Computed values

Within DFT-PBEsol, RhAs2 (#205) is found to have a net magnetic moment of 0.00 μB per atom.
Within r2SCAN+rVV10, distorted 1T-NbTe2 is found to have a spin polarisation of the current, negative for the minority spin of 0.0 %, a root-mean-square Fermi velocity of 3.54 10⁵ m/s, a lowest plasma frequency of any direction of 1.20 eV, a resistivity times mean free path of 42.9 10⁻¹⁶ Ω m², a resistivity times mean free path, along the best axis of 21.9 10⁻¹⁶ Ω m² and a resistivity times mean free path, along the worst axis of 104.2 10⁻¹⁶ Ω m².
Within DFT-HSE06, SmInSe2 (#166) (remark: 4f levels left out) is found to have a calculated least direct gap of 1.91 eV.
Within DFT-r2SCAN, Pb3IF5 (#187) is found to have a formation energy of -2.17 eV per atom.
Li3TlF6 (R3) was studied in DFT-r2SCAN, where its formation energy equals -2.69 eV per atom.
Within DFT-r2SCAN, TiTaH4 (#59) is found to have a density of 8.72 g/cm³, an energy above competing phases of 5 meV/atom, a cohesive energy of 4.01 eV/atom and a states at Fermi level of 0.32 per eV per atom.
YScS2 (R-3m) was studied in DFT-PBEsol, where its phonon-limited resistivity at 300 K along the best direction equals 22.85 μΩ cm, its ratio of the highest to the lowest resistivity by direction equals 1.09, its phonon-limited resistivity at 77 K by Ziman's formula equals 3.84 μΩ cm, its rise of the phonon-limited resistivity with temperature at 300 K equals 0.36 % per K, its Drude lifetime of the electrons at 300 K equals 4.9 fs and its plasma energy in PBEsol equals 6.41 eV.
Within DFT-r2SCAN, TlPb2Ta3O10 (#25) is found to have a density of 9.13 g/cm³, an energy above competing phases of 45 meV/atom and a cohesive energy of 6.22 eV/atom.
BaGe (#63) was studied in anisotropic Eliashberg theory in PBEsol, where its superconducting temperature by anisotropic Eliashberg theory equals 0.0 K.
CaSnF6 (#148) was studied in DFT-r2SCAN, where its volume equals 17.1 Å³ per atom.
AgNbCl6 (#5) was studied in r2SCAN, static, by perturbation theory, where its powder-averaged static d equals 34.64 pm/V and its largest static d for like polarisations equals 58.72 pm/V.
SrGeN2 (I-42d) was studied in DFT-HSE06, where its calculated band gap equals 3.91 eV.
delafossite CuRhO2 (#166) (temperature: 300) was studied in DFT-r2SCAN, where its share of the heat-carrying phonons' scattering that is by four-phonon collisions at 300 K by the Boltzmann equation in r2SCAN equals 20 % and its free path beyond which half of the heat is carried at 300 K by the Boltzmann equation in r2SCAN equals 111.2 nm.
ordered SnSe0.5S0.5 (#11) was studied in r2SCAN, averaged at 300 K, where its mean hole mass equals 0.31 mₑ.
NbMo2 (#139) was studied in phonons alone in r2SCAN, at 300 K, where its mean free path of electrons at 300 K in r2SCAN equals 20.3 nm.
Within DFT-HSE06, AgBiTe2 (Fdd2) is found to have a calculated band gap of 0.45 eV. As measured, AgBiTe2 (rocksalt (B1), Fm-3m) has a band gap of 0.3 eV.
Within DFT-r2SCAN, RbNa2 (Imma) is found to have a resistivity at 300 K of 19.9 μΩ cm.
SbOBr (#54) was studied in DFT-HSE06, where its calculated band gap equals 3.37 eV.
Within DFT-r2SCAN, Zr3Ti3RuBi2 (P-62m) is found to have a formation energy of -0.39 eV per atom.
Within r2SCAN+rVV10, Li2BaSnS4 (#121) is found to have a density-of-states mass of the electrons of 0.60 mₑ, an electron mass in the lightest direction of 0.57 mₑ, an electron mass in the heaviest direction of 0.66 mₑ, an electrons' distance to the next band at their edge of 1.69 eV, a density-of-states mass of the holes of 1.04 mₑ and a hole mass in the lightest direction of 0.87 mₑ.
TlPt3O4 (#225) was studied in DFT-r2SCAN, where its net magnetic moment equals 0.00 μB per atom.
Within r2SCAN+rVV10, Pd5ZnSe (P4/mmm) is found to have a formation energy of -0.34 eV per atom.
RbCuTe (#51) was studied in r2SCAN+rVV10, where its calculated band gap equals 1.40 eV.
SrGeO3 (Pm-3m) was studied in DFT-r2SCAN, where its calculated Kane energy of the transition across the least direct gap equals 5.33 eV and its calculated height of the onset of absorption above the band gap equals 0.79 eV.